Simulation summary

crystal & functional & remark & E$_{form}$ [eV/atom] \\
\hline
A15 Ta$_3$Sb & MS-B86bl & doubtful: it includes the strain energy of another functional's geometry & -0.16 \\